First-principles data

We ran r2SCAN on the bcc Mo(110)/S (12.5 atoms/nm²)/bcc Mo(110) interface (stacking from bottom to top, close-packed rows parallel) (remark: an idealized interface) and found that its q_Bader(S), interlayer average is -0.91 e and its nearest-neighbour S–Mo spacing (minimum) is 2.35 angstrom.